Calculated properties

compound  space group  functional  calculated electronic band gap [eV]
FeMoO7V  P-1, No. 2  r2SCAN+U  2.71